Computed values

formula  space group  case  method  remark  isotropic ⁹¹Zr HFCC [MHz]
monoclinic ZrO2  P21/c  N on O's site next to interstitial H, charge -1, spin 1/2, on the O site with 3 Zr at a mean 2.09 Å, about C1 symmetry, nucleus: Zr with 7 O at 2.03 to 2.28 Å, 3.35 Å from the atom with the most spin  PBEsol on HSE06 geometries  hardly checked against measurements for such a metal; this charge is never the stable one; much of the isotropic part may be the PAW potential's error; the isotropic part is numerically unsure by about 3 MHz; the orbital term is left out, and may be large; the isotropic part lacks core polarization  7.78